C_i at the C core of the Lomer edge dislocation in cubic SiC in F4̄3m, #216 (Burgers vector 1/2⟨110⟩, line along ⟨110⟩, glide plane (001), core structure: 5/7 ring, one defect per 12.3 Å of line) was studied in HSE06 on r2SCAN geometries (remark: the same calculation in r2SCAN missed its lab check in Si; may be much too strong, as the cell's other dislocations add to the shear; the crystal between the cell's cores is strongly sheared), where its Eb to the dislocation (Eb > 0 attractive), EF − E_VBM = 0.34 eV equals 2.78 eV and its Eb to the dislocation (Eb > 0 attractive), EF − E_VBM = 2.18 eV equals 3.35 eV.
Within HISS, an N vacancy with added O near the interface of Si3N4 on the polar faces of GaN (1.4 Å into the amorphous Si3N4 from interface 2, the N face, (000-1), of GaN against Si3N4) (remark: one site in one model; the same calculation in HSE06 missed its lab check) is found to have an ε(+1/-1) − E_VBM, GaN of 2.81 eV.
Within LAK on r2SCAN geometries, an In atom (neighbours O at 2.11, 2.14, 2.16 and 2.21 Å; nearest metal In at 2.90 Å; 2.14 Å from the defect) with the most spin in its sphere at an O vacancy with one H 3.4 Å away (charge 0; as H on metal; the missing O was bonded to 2 In and 1 Ga; the metals nearest to the vacant site are In at 2.0 Å, In at 2.1 Å, In at 3.4 Å, In at 3.5 Å and In at 3.7 Å) in amorphous In-Ga oxide (In:Ga = 3:1) (remark: a learned potential made the glass; this form is never the stable one in HSE06) is found to have a spin-up minus spin-down s-electron count in the atomic PAW sphere of 0.089 electrons, an α minus β p-electron population in the atom's PAW sphere of 0.071 electrons and a d-orbital spin population in the atom's PAW sphere of 0.006 electrons.
The band of the Hf-N stretch of N bonded to two C and Hf (mixed with the rock of CH3 bonded to N; 2 modes per cell) at the reacting site after the step N-H* + Hf(NMe2)4 → N-Hf(NMe2)3* + HNMe2 on AlN(10-10), with one NH2 on each top Al and one H on each top N (0.9 nm² cell) was studied in rev-vdW-DF2 (remark: the product may have lower forms), where its average length of the stretching bonds equals 2.065 angstrom.
Y on Pt's site in PtAl2 in Fm-3m was studied in PBEsol on r2SCAN geometries (remark: not checked against measurements), where its Y impurity formation energy, referenced to bulk Y and bulk Pt equals 3.15 eV.
An O atom (bonded to 3 In; 2.35 Å from the defect) at an O vacancy (charge +2; the missing O was bonded to 4 In; nearest metals In at 2.1 Å, In at 2.3 Å, In at 2.5 Å, In at 2.6 Å and In at 3.3 Å) in amorphous In-Zn oxide (In:Zn = 2:1) was studied in HSE06 on r2SCAN geometries (remark: such values missed their lab check; a learned potential made the glass), where its ¹⁷O QCC (C_Q) equals 5.24 MHz.
Within RPBE-D3//r2SCAN+rVV10, SiMe3Cl adsorbed on α-cristobalite SiO2(101) with 4.9 Si-H per nm² (coverage 0.61 per nm², intact) (remark: not checked against measurements) is found to have an adsorption energy (negative if bound) of -0.36 eV.
Within r2SCAN with HSE06 band edges, the Cd_Ti defect in rhombohedral BaTiO₃ (in the growth that favours it most, with chemical potentials relative to the elements of -1.42 eV for Cd and -8.9 eV for Ti) (remark: not checked against measurements) is found to have a formation energy at the VBM for charge state 0 of 2.46 eV, a formation energy at the VBM for charge state -2 of 3.91 eV and a formation energy (EF = Eg/2) of -0.05 eV.
Ge-Ge bond cleavage in Ge(OH)₂F-GeH₃ (a cluster model of germanium) by OH⁻ in aqueous solution (3 further explicit waters, etchant at 1 mol/L, associative path) was studied in ωB97M-V/C-PCM//B3LYP-D4 (remark: this method missed its lab check), where its ΔG of the reactant complex vs. separated reactants (25 °C) equals -9.6 kJ/mol, its ΔG(separated reactants → TS1) for Ge-O formation with 2 H transfers at 25 °C equals 2.9 kJ/mol, its relative free energy ΔG of the adduct IM1 at 25 °C (separated reactants taken as zero) equals -36.1 kJ/mol, its relative Gibbs energy of TS2 (Ge-Ge cleavage, 25 °C, separated reactants = 0) equals 51.3 kJ/mol, its ΔG of the second intermediate vs. separated reactants (bond broken, new group bound to the center, 25 °C) equals 45.1 kJ/mol and its G(TS3, Ge-O forming) − G(separated reactants) at 25 °C equals 43.3 kJ/mol.
The Tiᵢ defect in diamond-cubic Ge in Fd3̄m, #227 (at the measured lattice, charge +2, spin 1, about C3v symmetry, nucleus: Ge with 4 Ge at 2.44 to 2.52 Å and 1 Ti at 2.92 Å, 2.92 Å from the atom with the most spin, mean of 3 alike) was studied in DD-PBE0 on HSE06 geometries, where its local spin population from Voronoi analysis equals 0.078 electrons.
An ordered monolayer of the carboxylic acid C19H38O2 (R-COOH → RCOO* + ½ H2, R = octadecyl) on bare Pt(111) (3.75 molecules per nm², 1 per cell) was studied in optB88-vdW on rev-vdW-DF2 geometries (remark: not checked against measurements), where its average reaction energy per adsorbate (uncoated surface and gas as reference, negative = favourable) equals -2.32 eV.
The reaction Ge-Ge + HCl → Ge-Cl + H-Ge of one molecule with one Ge-Ge bond in amorphous GeSe (at one 2.52 Å bond picked as typical, with the attacked Ge bonded to 4 Ge, and the leaving Ge to 2 Se and 2 Ge at angles of 85°, 114° and 120° to the bond) was studied in r2SCAN+rVV10 (remark: not checked against measurements; a learned potential made the glass), where its relative energy ΔE of the reactant complex (free gas + empty glass = 0) equals 0.54 eV.
Within r2SCAN+rVV10//rev-vdW-DF2, *Mo(CH₂CHCHCH₂)₃ → *Mo(CH₂CHCHCH₂)₂(CH₂CHCCH₂) + *H on CH₂CHCHCH₂*-precovered Mo(110), 1.7 CH₂CHCHCH₂* nm⁻² (1.75 nm² cell) (remark: the same calculation in rev-vdW-DF2 missed its lab check on clean surfaces' barriers; any barrier to entering the layer is left out) is found to have a transition-state energy relative to the gas-phase reactant of -3.69 eV.
The N_O–Hf_La complex in hexagonal La₂O₃ (charge +1, spin 1/2, on the O site with 6 La at a mean 2.73 Å, about C1 symmetry) was studied in PBEsol on HSE06 geometries (remark: this charge is never the stable one), where its total spin-up minus spin-down population of the Hf atoms equals -0.01 electrons, its total spin-up minus spin-down population of the La atoms equals 0.06 electrons, its total spin-up minus spin-down population of the N atoms equals 0.77 electrons and its total spin-up minus spin-down population of the O atoms equals 0.18 electrons.
Within r2SCAN, an H atom (of a hydroxyl; nearest O at 0.971 and 2.24 Å; its O has Ga at 2.06 Å (which has 6 O), Zn at 2.07 Å (4 O), Ga at 2.25 Å (5 O)) at interstitial H (charge +1; as a hydroxyl; nearest metals Ga at 2.3 Å, Zn at 2.3 Å, Ga at 2.6 Å, Ga at 2.7 Å and Ga at 2.8 Å) in amorphous Ga-Zn oxide (Ga:Zn = 5:1) (remark: such values missed their lab check, which had only other elements; a learned potential made the glass; includes a lasting rearrangement of the glass) is found to have a ²H quadrupole coupling constant C_Q of 0.285 MHz and a quadrupole asymmetry parameter η of 0.03.
MeOH adsorbed on zinc-blende ZnS(110), with one H2S for each top Zn, a third of them split into SH and H (coverage 0.82 per nm², intact) was studied in RPBE-D3//r2SCAN+rVV10 (remark: not checked against measurements; the surface is metastable, as it has a lower form), where its adsorption energy (negative if bound) equals -0.50 eV.
Within ωB97X-D3(BJ), gas-phase silyl group transfer between GeCl₄ and Si₂Cl₆ producing GeCl₃SiCl₃ and SiCl₄ is found to have a r(Ge–Si) for the bond formed in the first product of 2.35 angstrom, a Mayer bond index for the Ge-Si bond formed in the first product of 0.85, a Hirshfeld charge of Ge in the first product of 0.31 e, a newly formed Si–Cl bond distance in product 2 of 2.02 angstrom, a Mayer bond order (MBO) of the newly formed Si–Cl bond in the second product of 1.25 and a charge on the silicon centre in the second product by Hirshfeld partitioning of 0.34 e.
GeH₂(OH)₂ + H₂O → GeH(OH)₃ + H₂ (gas-phase protonolysis) was studied in ωB97M-V//ωB97X-D3(BJ), where its κ_Eck at 100 °C for the highest-lying TS equals 4.5, its κ_Eck at 200 °C for the highest-lying TS equals 2.3, its κ_Eck at 300 °C for the highest-lying TS equals 1.7 and its κ_Eck at 400 °C for the highest-lying TS equals 1.5.
a shorted capacitor of monoclinic (P21/c) HfO₂ (001) between O-ended RuO₂(100) electrodes (8 cation planes thick, clamped to the polar phase's lattice, twofold axis a along the polar phase's long axis, rutile RuO2 strained to fit the film, single domain) was studied in TASK on r2SCAN+rVV10 geometries (remark: not checked against measurements; an electrode reconstructed; an interface reacted), where its abs(Ez) in the film equals 0.0 MV/cm.
thermal ALD of Co on Co(0001) from CoCp(CO)2 and O₃ (doses: 10 Pa for 2 s then 100 Pa for 10 s, with 5 s purges) was studied in a mean-field microkinetic model on r2SCAN+rVV10//rev-vdW-DF2 (worse than guessing on published processes) (remark: this model missed its lab check; the growth of metal is probably false, as such processes give oxides; the model has no sink for the precursor's carbon, so any that stays limits growth), where its T_low of the atomic layer deposition window, scanned from 50 to 400 °C equals 325 °C.
Within PBEsol on HSE06 geometries, the Zn_Sn defect in tetragonal rutile SnO₂ (charge -1, spin 1/2, about Cs symmetry, nucleus: Sn with 6 O at 2.00 to 2.13 Å, 2.13 Å from the atom with the most spin) (remark: the isotropic part lacks core polarization) is found to have a Fermi contact term of the ¹¹⁹Sn hyperfine interaction of 159 MHz and an A_dip(¹¹⁹Sn) (A∥ = A_iso + 2A_dip) of 3.49 MHz.
Within PBEsol, a W cluster of 4 atoms on the Si(111) surface, each top Si site bearing a single CH₃ (lowest form found, unreacted with the surface) (remark: the same calculation in r2SCAN+rVV10 missed its lab check; the intact adatom is only metastable; rests on an intact structure that is metastable against reacting with the surface) is found to have an energy gain per atom on clustering of isolated adatoms (positive if clustering is favourable) of 4.28 eV.
the sixth transition state in the aqueous cleavage of the Si-N bond of SiF2-NH in the ring SiF2NH(SiH2NH)3 (a cluster model of silicon nitride) by water (helped by H3PO4) (3 further explicit waters, etchant at 1 mol/L, associative path; at this point: 3 H transfers) was studied in ωB97M-V/SMD//B3LYP-D4, where its Wiberg index of the scissile Si–N bond to the leaving group equals 0.47, its IAO partial charge of the central Si equals 1.86 e and its net atomic charge of the leaving N from IAO population analysis equals -0.94 e.
Within transition-state theory on RPBE with r2SCAN+rVV10's prefactor, a single Y atom adsorbed on Ir(100) (remark: the same calculation in r2SCAN+rVV10 missed its lab check on barriers) is found to have a single-path hopping rate in the most favourable direction at 25 °C of 16 s⁻¹, a single-path hopping rate in the most favourable direction at 100 °C of 2800 s⁻¹, a single-path hopping rate in the most favourable direction at 250 °C of 1e+06 s⁻¹ and a single-path hopping rate in the most favourable direction at 400 °C of 2.6e+07 s⁻¹.
A Ga atom (bonded to 4 O at 1.80 to 1.87 Å) in amorphous multicomponent oxide with In, Ga and Zn cations in a mole ratio of 1:3:6 (defect-free, quenched sample 8) was studied in r2SCAN (remark: such values missed their lab check; a learned potential made the glass), where its C_Q(⁷¹Ga) equals 26.2 MHz and its quadrupole asymmetry parameter η equals 0.25.
Within HSE06, tetragonal (P42/nmc) Hf₀.₅Zr₀.₅O₂ co-doped with 9.38 at.% Y and 9.38 at.% V (cation basis) (stress-free, one quasi-random Hf13Zr13Y3V3O64 cell) (remark: not checked against measurements; the tetragonal cell is distorted, and is tetragonal only on average) is found to have a calculated band gap Eg (counting any defect levels) of 3.89 eV.
Within harmonic transition-state theory on RPBE//rev-vdW-DF2, the dissociation of adsorbed CH₃NH to adsorbed CH₃N and H on Sc/Si-terminated ScSi(010) (unit cell with c < a < b) is found to have a log10 k_fwd (s⁻¹) at 200 °C of -4.2, a log10 k_fwd (s⁻¹) at 300 °C of -1.3, a log10 k_fwd (s⁻¹) at 400 °C of 0.8 and a log10 kb (s⁻¹ per site, unit coverages) at 300 °C of 3.9.
Within r2SCAN+rVV10 with PBEsol's Born charges and ε∞, TiO₂ (anatase, 16 f.u.) with Lu on 1 of the Ti sites and 1 H in interstitial positions (lowest arrangement found, stress-free, space group Pm, the ideal anatase cell's axes a ≤ b, single domain at 0 K and fixed strain) (remark: this method missed its lab check; seems to include a switch that may be irreversible) is found to have an a-axis relative permittivity between −1 and +1 MV/cm of 74.0, a dielectric polarisation induced along a by a 1 MV cm⁻¹ field in the lower-permittivity sense of 4.98 μC cm⁻², an energy storage density at 1 MV/cm along the a axis, in the stiffer sense of 2.43 J/cm³, a P(1 MV/cm) − P(0) along a in the softer sense of 7.95 μC cm⁻² and a stored energy density at 1 MV/cm along a (softer field polarity) of 3.31 J/cm³.
Within r2SCAN+rVV10, the band of the antisymmetric C-H stretch of CH2 bonded to C and three Ru (one mode per cell) at the reacting site before the step Et* → CH2=CH2* + H* (earlier: Et is adsorbed alone) on pristine Ru(0001) (1.0 nm² cell) is found to have an average length of the stretching bonds of 1.152 angstrom and a Cartesian harmonic force constant k coupling the two atoms along their bond of 17.4 eV/Å².
An O atom (neighbours Ga at 1.91 Å (which has 4 O), Zn at 2.02 Å (4 O), In at 2.16 Å (6 O), In at 2.37 Å (6 O)) in amorphous multicomponent oxide with In, Ga and Zn cations in a mole ratio of 3:2:1 (defect-free, quenched sample 7, 1 eV broadening, energy scale calibrated to ZnO's measured peak) was studied in r2SCAN with half a core hole (remark: such values missed their lab check; a learned potential made the glass), where its O K-edge absorption onset at a cross section of 0.25 Mb equals 531.95 eV, its absorption-weighted mean photon energy ⟨E⟩ at the O K edge from 528 to 548 eV equals 538.66 eV, its O K-edge NEXAFS peak position (1st of 3) equals 534.0 eV, its O K-edge absorption peak energy (2nd of 3 peaks) equals 536.6 eV and its oxygen K-edge NEXAFS peak position (3rd peak out of 3) equals 541.7 eV.
Within rev-vdW-DF2, AlH(CH₃)₂ adsorbed on the mixed aluminum/scandium-terminated (111) face of Al₃Sc already covered with 8.6 chlorine atoms per square nanometer (1.16 nm² cell) is found to have a shortest Al–Sc bond length between adsorbate and surface of 3.27 angstrom, a shortest H–Sc bond length between adsorbate and surface of 2.00 angstrom, a shortest H–Al bond length between adsorbate and surface of 2.01 angstrom, a d_Al–C of the adsorbed species of 1.95 angstrom and a d_Al–H of the adsorbed species of 1.84 angstrom.
A C atom (in C2H5Ga; bonded to 3 H and C) of reacted GaEt3 (split into C2H5Ga (on Pd) and 2 × C2H5 (on Pd)) on bare Pd(111) surface (coverage 0.95 per nm²) was studied in PBEsol ΔSCF on r2SCAN+rVV10 geometries (remark: not checked against measurements; other products may be lower; a charge-transfer final state, so the main line may lie higher), where its C 1s core-level shift vs. C bonded to 3 H and C in gaseous TEGa (adsorbate-free surface work function added) equals -0.35 eV.